Calculated properties

| Formula | Symmetry | Case | Theory | Remark | Workfunction [eV] |
|---|---|---|---|---|---|
| RhZnSb | F-43m, No. 216 | (110) face, 4.3 Å thick film | r²SCAN | - | 4.43 |
| InSbSe$_2$ | R-3m, No. 166 | (11-20) face, 10.4 Å thick film | GGA-PBEsol | - | 4.13 |
| NiCuAl | Cmcm | (010) surface, 17.6 Å film | HSE | - | 4.68 |
| MnRh$_3$Pt | P2$_1$/m, No. 11 | (010) face, 7.6 Å thick film | BEEF-vdW | not the ground state | 5.13 |
| NiGe$_4$ | P4/nbm, No. 125 | (001) face, 10.4 Å thick film | N12 | - | 4.13 |
| IrNiSi | F-43m, No. 216 | (110) face, 15.4 Å thick film | v2-sregTM | - | 5.06 |
| Ca4PtAu | P4/mmm | (101) surface, 4.0 Å film | r²SCAN | - | 2.57 |
| Y3Cu | P4/mmm | (110) surface, 4.9 Å film | DFT-LDA | - | 2.33 |
| CoAsS | Pmn2$_1$, No. 31 | (010) face, 13.6 Å thick film | vdW-DF2 | - | 4.63 |
| Co$_2$Ni$_3$Al$_2$ | C2/m, No. 12 | (100) face, 3.7 Å thick film | AM05 | - | 4.08 |
| SrPdSb | I4$_1$md, No. 109 | (100) face, 4.5 Å thick film | HSE | - | 3.19 |
| VMo$_3$ | - | thin film exposing the (010) face, around 9 Å thick, {110} surface in the parent cubic setting | vdW-DF3-opt2 | - | 4.83 |
| Pd$_6$BBi$_2$ | Fm-3m, No. 225 | (111) face, 19.3 Å thick film | r²SCAN | - | 4.52 |
| SrMgGa$_4$ | - | thin film exposing the (10-10) face, approximately 12 Å thick, indexed in the unit cell of the ordered structure | MS-PBEl | - | 4.04 |
| Sc$_2$RuAl$_3$ | P6$_3$/mmc, No. 194 | (10-10) face, 4.6 Å thick film | GGA-PBEsol | - | 3.56 |
| SrLa$_2$Cu$_6$ | P6/mmm, No. 191 | (10-10) face, 19.1 Å thick film | GGA-PBEsol | - | 3.41 |
| CaScSe$_2$ | R-3m, No. 166 | (11-20) face, 3.9 Å thick film | DFT-LDA | - | 2.98 |
| HfRuPdGa | I-4m2, No. 119 | (100) face, 6.3 Å thick film | optB88-vdW | - | 4.46 |
| MoCo$_3$Al$_2$ | P4/mmm, No. 123 | (101) face, 10.5 Å thick film | v2-sregTM | - | 4.18 |
| LaRh$_2$Si$_2$N | I4/mmm, No. 139 | (100) face, 8.0 Å thick film | r2SCAN+SOC | - | 3.97 |
| Pt$_3$Ag$_2$ | I4/mmm, No. 139 | (110) face, 7.8 Å thick film | TASK | - | 4.61 |
| Ni6Cu3Sn2Sb | P-3m1 | (10-10) surface, 3.6 Å film | optPBE-vdW | - | 4.52 |
| Ca$_3$FeN$_3$ | Cmcm, No. 63 | (001) face, 12.4 Å thick film | GGA-PBEsol | - | 2.94 |
| Pt$_2$Pd$_2$Sn | C2/m, No. 12 | (110) face, 10.2 Å thick film | rev-vdW-DF2 | - | 5.15 |
| Ca$_2$Au$_2$Al | C2/c, No. 15 | (100) face, 14.8 Å thick film | r²SCAN | - | 2.67 |
| ZrZn$_3$ | P6$_3$/mmc, No. 194 | (0001) face, 10.8 Å thick film | MS-B86bl | - | 3.70 |
| MgNbOsGa | F-43m, No. 216 | (110) face, 19.9 Å thick film | HSE | doubtful | 4.23 |
| TaNb$_4$Ru$_5$ | P4/m, No. 83 | (101) face, 11.2 Å thick film | HISS | - | 3.74 |
| Fe$_2$Pt$_2$Ni$_5$ | C2/m, No. 12 | (001) face, 12.5 Å thick film | r2SCAN+rVV10 | - | 5.14 |
| YPt$_2$Cu$_2$ | I4/mmm, No. 139 | (100) face, 3.7 Å thick film | HSE12s | - | 4.08 |
| CdSn$_2$Te$_3$ | I4/mmm, No. 139 | (100) face, 6.6 Å thick film | WC | - | 4.33 |
| HfTiSi | Pnma | (010) surface, 7.3 Å film | r2SCAN+SOC | - | 3.77 |